## monoclinic HfO$_{2}$, Sr–Nb defect pair (Sr$_{\mathrm{Hf}}$–Nb$_{\mathrm{Hf}}$), charge -2, spin 1/2, about C1 symmetry, nucleus: Hf with 7 O at 2.05 to 2.24 Å, 3.39 Å from the atom with the most spin
r²SCAN on HSE06 geometries results
local spin population from Voronoi analysis: 0.007 electrons